First-principles data

| Formula | Symmetry | System | Functional | Remark | Result |
|---|---|---|---|---|---|
| β-phase ZrF4(100) | - | ligand transfer F* + Hacac → acac* + HF, which hands acac to a top Zr atom (originally bonded to 6 F), 1.54 nm² surface cell | rev-vdW-DF2//r2SCAN+rVV10 | not checked against measurements | pre-reaction adsorption energy, negative for a bound state -1.56 eV; ΔE_rxn (separated reactants → separated products) -0.77 eV; reaction energy from the separated reactants to the adsorbed products, before desorption -1.13 eV; E_des(product) 0.36 eV; reaction energy ΔE = E(separated products) − E(separated reactants), lowest-energy surface structure found -0.87 eV |
| the reaction cyclo[C(CHCH3)CCCHCH]* → cyclo[C(CHCH2)CCCHCH]* + H* on Si-terminated NiSi2(111) | - | - | rev-vdW-DF2 | not checked against measurements | reaction energy with each species adsorbed separately 0.30 eV |
| low-density a-InGaZnO4 model with ρ = 5.24 g·cm⁻³ | - | Zn atom (bonded to 4 O; 3.68 Å from the defect) at interstitial H (charge -1; as H on metal; nearest metals In at 1.8 Å, In at 2.8 Å, Ga at 3.0 Å, Zn at 3.2 Å and In at 3.3 Å) | DFT (r2SCAN) | not checked against measurements; a learned potential made the glass; usually not the lowest form at this charge; includes a lasting rearrangement of the glass; without the cell's charged background, about 0.2 eV higher per unit of positive charge; with the core hole its sign may differ | Zn 1s binding energy shift in the initial-state approximation, relative to the Zn mean in the pristine film -0.08 eV; initial-state Zn 1s core-level binding energy shift relative to the same atom in the defect-free structure -0.13 eV |
| hydroxylated monoclinic HfO2(-111), with 2.3 terminal OH and 2.3 bridging OH per nm² | - | band of the bend of OH bonded to Hf (one mode per cell) at the reacting site before the step O-H* + SiMe2(NMe2)2 → O-SiMe2(NMe2)* + HNMe2, 1.3 nm² cell | DFT-PBEsol | not checked against measurements; rough, from few k-points | IR band intensity per simulation cell (sum over both field directions parallel to the surface) 86 km/mol |
| interstitial N at the coincidence interface of RuAl(110) with N-terminated TiN(111) | - | area per solute 1.64 nm², supercell with 13:21 surface cells, rotation angle 11.3°, in-plane strains in TiN of 1.7% and -1.2% | RPBE | the same calculation in r2SCAN missed its lab check; an idealized interface, with no sites tried inside the TiN | Rice-Wang ΔW_sep per solute, solute retained on the cleaved TiN surface (< 0 embrittling) -0.48 eV |
| intermediate in the aqueous oxidation of the Si-Ge bond of SiH(OH)2-GeH3 (a cluster model of SiGe) by HO2⁻ | - | 3 further explicit waters, etchant at 1 mol/L, multistep oxidation; at this point: adduct | B3LYP-D4/C-PCM | - | Si–Ge(leaving group) distance 2.454 Å |
| adsorbate-free Ru(0001) | - | C atom (bonded to H, O and 2 C) of intact adsorbed iPrOH, surface coverage 0.99 nm⁻² | r2SCAN+rVV10 | - | interatomic distance between bonded C and H atoms 1.11 Å; interatomic distance between bonded C and O atoms 1.46 Å; C-C bond length (min) 1.50 Å; largest bond length d(C–C) 1.51 Å; height h above the top non-H atom of the adsorbate-free slab 3.0 Å |
| an isolated pair of neutral Nb and Tl atoms | - | lowest electronic state found | scalar-relativistic r2SCAN | - | energy separation of the two lowest-lying electronic configurations found at an internuclear distance of 0.35 Å 0.39 eV; energy separation of the two lowest-lying electronic configurations found at an internuclear distance of 0.4 Å 0.64 eV; energy separation of the two lowest-lying electronic configurations found at an internuclear distance of 0.45 Å 0.11 eV; energy separation of the two lowest-lying electronic configurations found at an internuclear distance of 0.5 Å 0.26 eV; energy separation of the two lowest-lying electronic configurations found at an internuclear distance of 0.6 Å 0.12 eV; energy separation of the two lowest-lying electronic configurations found at an internuclear distance of 0.7 Å 0.06 eV |
| a-InGaZnO (In:Ga:Zn = 1:1:4) | - | O atom (bonded to 1 In and 3 Zn at 1.92 to 2.19 Å) (the higher in coupling of 2 such), defect-free, melt-quenched sample 3 | DFT (r2SCAN) | such values missed their lab check; a learned potential made the glass | electric quadrupole coupling constant C_Q of the O-17 nucleus 3.58 MHz; η_Q 0.45 |
| the aqueous cleavage of the Si-Si bond of Si(OH)-Si across the dimer of a nine-atom cage cut from Si(100) and capped with H (a cluster model of silicon) by HF2⁻ | - | 3 further explicit waters, etchant at 1 mol/L, associative path | ωB97M-V/C-PCM//B3LYP-D4 | this method missed its lab check | ΔG of the product complex vs. separated reactants (25 °C) -70.5 kJ mol⁻¹ |
| Al on In's site with added H near the interface of amorphous HfO2 on amorphous In3GaZn2O8 | - | 1.5 Å into the amorphous In3GaZn2O8 from interface 1 | HISS | one site in one model; the passivant doesn't stay bonded at the defect; its depth differs with its charge; not checked against measurements | passivation reaction energy referenced to H2 molecules, with the Fermi level at mid-gap of amorphous In3GaZn2O8 (negative = exothermic) -2.17 eV |
| loss of one H atom from adsorbed CH3CCHCCH2 to the Al/Ni-terminated NiAl(110) surface, leaving CH2CCHCCH2* and H* | - | - | rev-vdW-DF2 | not checked against measurements | reaction energy with each species adsorbed separately 0.15 eV |
| silicon nitride | - | N PKA, β-Si3N4, 182-atom supercell, T = 0 K, single 20.6 eV recoil event, site not on a 3-fold axis, coordinated by 3 Si, initial velocity along [0.1 -0.05 -0.05 1], 38° from the vector to a bonded atom, Si lying 1.4 Å along and 1.1 Å off the recoil line | r2SCAN molecular dynamics | - | PE at 2.72 fs, referenced to the perfect lattice 3.36 eV; PE at 3.45 fs, referenced to the perfect lattice 5.14 eV; PE at 5.06 fs, referenced to the perfect lattice 8.09 eV; PE at 7.81 fs, referenced to the perfect lattice 7.57 eV; PE at 11.77 fs, referenced to the perfect lattice 10.14 eV; PE at 18.28 fs, referenced to the perfect lattice 14.72 eV |
| gas-phase dissociation Hf(NEt2)2 → Hf(NEt2) + NEt2 | - | - | B2GP-PLYP-D3(BJ)//ωB97X-D3(BJ) | not checked against measurements | ΔE_diss(0 K) 3.91 eV |
| α-Al2O3 | R-3c | N on O's site next to a vacancy of Al, charge -3, spin 1/2, about C1 symmetry, nucleus: N with 3 Al at 1.82 to 1.89 Å, part of the defect and with the most spin | hybrid DFT (HSE06) | - | principal component of A(¹⁴N) with the smallest absolute value -17.0 MHz; ¹⁴N principal hyperfine coupling constant (middle by magnitude) -17.3 MHz; A(¹⁴N) principal value (largest in magnitude) 103 MHz; core-polarization correction to the ¹⁴N Fermi-contact hyperfine coupling -39.1 MHz |
| Si30C10O55H30 supercell representing OSG (SiCOH) with 1 terminal methyl per 3 Si | - | reaction Si-O + HF → Si-F + H-O of one molecule with one Si-O bond, local geometry of one site selected for a low transition state: Si–O 1.63 Å, Si–O–Si 127°, 4 O nearest neighbours at the attacked Si, 2 Si at the leaving O | r2SCAN+rVV10 | this method missed its lab check on reaction energies; the glass is a bond-switching model | reaction free energy (25 °C, 1 bar of each gas) -0.13 eV; reaction free energy (400 °C, 1 bar of each gas) 0.41 eV; reaction free energy (900 °C, 1 bar of each gas) 1.10 eV |
| bare W(110) versus amorphous Si3N4 with 4.3 NH2 and 4.3 NH per nm² | - | initial uptake of tetraisopropoxohafnium after the inhibitor acetic acid (100 Pa; a full layer wherever it stays), precursor at 10 Pa | transition-state theory on rev-vdW-DF2//r2SCAN+rVV10 (no better than guessing on published processes) | this method missed its lab check on sticking probabilities; first steps on ideal surfaces, not a film's selectivity; one patch of a glass that a learned potential made; the slab has a lower form; this approach missed its lab check on selectivity; uptake on W(110) is rough | log10 of the uptake rate ratio of W(110) to Si3N4 at 150 °C -32.2; log10 of the uptake rate ratio of W(110) to Si3N4 at 250 °C -26.0; log10 of the uptake rate ratio of W(110) to Si3N4 at 350 °C -21.8 |
| gaseous Ru(C6H6)(C4H6) | - | C4H6: butadiene | PBE0-D3(BJ) | - | permanent electric dipole moment 2.10 D; highest occupied molecular orbital (HOMO) energy -5.40 eV; computed HOMO-LUMO energy gap 5.15 eV; ZPVE 501.7 kJ mol⁻¹; standard-state entropy at 298 K 399 J/(mol K); harmonic wavenumber of the most intense infrared absorption 3121 cm⁻¹ |
| Ta | Im-3m | H-N pair (interstitial H and interstitial N), 108-site supercell | DFT (r2SCAN) | - | d(H–N) in the lowest-energy structure found 4.08 Å |
| Br adsorbed on clean Au(100), coverage 0.7 nm⁻² | - | removal of one surface atom as Au(g), 1.34 nm² surface cell | rev-vdW-DF2//r2SCAN+rVV10 | not checked against measurements; an upper bound | minimum removal energy over the sites sampled, any ligands coming from the surface 3.67 eV |
| single gas-phase pair of neutral Sr and Hg atoms | - | pair energy minus the sum of the isolated-atom energies, lowest state found | scalar-relativistic Hartree-Fock | not checked against measurements | E_int at R = 2.4 Å 2.898 eV; E_int at R = 2.6 Å 1.846 eV; E_int at R = 2.8 Å 1.252 eV; E_int at R = 3 Å 0.784 eV; E_int at R = 3.25 Å 0.448 eV; E_int at R = 3.5 Å 0.266 eV |
| yttrium monosilicide | Cmcm, orthorhombic | Y_Si-V_Si pair | RPBE | the same calculation in r2SCAN missed its lab check on diffusion in compounds | effective defect formation energy in the stoichiometric compound at 300 °C 4.91 eV |
| gas-phase reaction SiF3(Me-amd) → SiF3 + Me-amd | - | Me-amd: N,N'-dimethylacetamidinato | r2SCAN-D4//PBE0-D3(BJ) | not checked against measurements | bond dissociation enthalpy at 298 K 427.4 kJ mol⁻¹ |
| Sr2Pd | Pnma | r2SCAN structure, axes b < a < c | HSE06 + Boltzmann transport with a constant mean free path | the same calculation in r2SCAN missed its lab check | 1/(e·abs(mean R_H)) at 295 K 0.542 ×10²² cm⁻³; μ_H(295 K) per nm of mean free path 3.06 cm²/Vs |